Simulation summary

DFT-LDA gives YInSc4Al4N10 (space group P-1) (remark: doubtful: it includes the strain energy of another functional's geometry) an alloy formation enthalpy from the C2/m parent compounds YSc2Al2N5 and InSc2Al2N5 of -1.513 meV atom⁻¹.